DFT results

Cl on O's site in amorphous InGaZnO4 (cooled at 270 K/ps), at an O site originally bonded to Zn at 1.89 Å, Zn at 1.95 Å, Zn at 2.10 Å, In at 2.17 Å | r2SCAN (remark: a learned potential made the glass; not checked against measurements; one site in one model; includes a lasting rearrangement of the glass) | transition level below conduction band (+1/-1) -0.59 eV